| Compound | Symmetry | System | Theory | Remark | Result |
|---|---|---|---|---|---|
| orthorhombic BeSiN2 | - | substitutional Co on the Be site (Co_Be), 1 in 8 | DFT-HSE06 | - | calculated largest eigenvalue gap in the neighborhood of the Fermi level 4.560 eV; calculated energy gap between occupied and unoccupied states 4.560 eV; net magnetic moment of the simulation cell (spin only) 3 μB; maximum spin magnetic moment on a single atom 2.455 μB |
| AgNCO | P21/m, #11 | substitutional B on the N site (B_N), 1 in 12 | HSE06+D3(BJ) | - | calculated largest eigenvalue gap in the neighborhood of the Fermi level 2.656 eV; calculated energy gap between occupied and unoccupied states 1.233 eV |
| In6AlP6As | R3m, #160 | - | DFT-HSE06 | - | calculated largest eigenvalue gap in the neighborhood of the Fermi level 1.228 eV; calculated energy gap between occupied and unoccupied states 1.228 eV |
| Gd3AlO6 | Cmc21, #36 | neutral Cu interstitial defect (Cu_i), 40-atom cell | PBE0 | - | calculated largest eigenvalue gap in the neighborhood of the Fermi level 3.063 eV; calculated energy gap between occupied and unoccupied states 1.703 eV; maximum spin magnetic moment on a single atom 6.923 μB |
| W2Mo2S5Te3 | Pm, #6 | neutral W-on-Mo antisite (W_Mo) (next to 4 S and 2 Te), 24-atom cell | DFT-HSE06 | - | calculated largest eigenvalue gap in the neighborhood of the Fermi level 1.026 eV; calculated energy gap between occupied and unoccupied states 1.026 eV |
| SrGe2O5 | P-1, #2 | neutral vacant Ge site (Va_Ge) (site 3 of 3), 48-atom cell | DD-r2SCANH | doubtful | calculated largest eigenvalue gap in the neighborhood of the Fermi level 4.062 eV |
| triclinic CaSi2O5 | - | substitutional vanadium on the Si site (site 5 of 5), 1 in 8 | MS1 | doubtful | calculated largest eigenvalue gap in the neighborhood of the Fermi level 1.748 eV |
| LiCa4B3N6 | Im-3m, #229 | - | DFT-HSE06 | - | calculated largest eigenvalue gap in the neighborhood of the Fermi level 3.395 eV; calculated energy gap between occupied and unoccupied states 3.395 eV |